Simulation summary

Formula & Space group & Case & Method & Remark & Result \\
\hline
B27-titanium monoboride(001) & - & d_slab = 6.8 Å & CHGNet 0.3.0 (machine-learned potential) & - & E_surf 2.13 J m-2 \\
cuprostibite (dicopper antimonide) & - & (001) facet, d_slab = 12.3 Å & LDA & - & work function 4.79 eV \\
HfSe2Te2Zr & C2/m & 2D sheet, thickness of 2 layers & r2SCAN+rVV10 & - & work function 5.01 eV \\
PdPtSTe & Pmm2 & - & GGA-PBEsol & - & cell length a 3.695 Å; unit-cell parameter b 3.705 Å; lattice constant c 6.448 Å \\
C2SiTa & P6_3mc & - & GGA-PBE & - & cell length a 3.212 Å; lattice constant c 11.13 Å; volumetric mass density 7.782 g cm⁻³; mean nearest-neighbour distance 1.969 Å; shortest interatomic contact 1.937 Å \\
S2SnZn & R3m & 2D sheet, number of layers: 1 & PBE0@PBE & doubtful & electron affinity (EA) 3.78 eV \\
Ag2CuSn(100) & Pmn2_1 & d_slab = 9.2 Å & optB88-vdW & - & work function 4.56 eV \\
N2NbTa(11-20) & P-6m2 & d_slab = 6.0 Å & GGA-PBE & - & density of states N(E) averaged over approximately E_F ± 0.2 eV 0.609 states/eV per atom \\
HfO8Ti2Zr & Cmm2 & vanadium replacing Ti (site 1 of 2), doped with 12.5% vanadium & GGA-PBEsol & - & M_tot per cell 1 μB; largest on-site spin moment 0.746 μB \\
HgP4(010) & P2_1/c & d_slab = 10.4 Å & r²SCAN & - & ionisation energy 5.10 eV \\
GeMgMn & - & slab model of the (001) surface, ≈13-Å-thick layer & GGA-PBEsol & doubtful & density of states N(E) averaged over approximately E_F ± 0.2 eV 0.553 states/eV per atom; electron spin polarization in an energy window around E_F -34.93 % \\
L12 Co3Nb & Pm-3m & Ta replacing Nb, on 1 of 8 sublattice sites & r²SCAN & - & density of states N(E) averaged over approximately E_F ± 0.4 eV 0.835 states/eV per atom \\